First-principles data

* tetragonal SrRh2GeSi (P4/nmm): r2SCAN imaginary dielectric function ε_2 (interband only) at 3 eV 8.6, imaginary dielectric function ε_2 (interband only) at 5 eV 5.5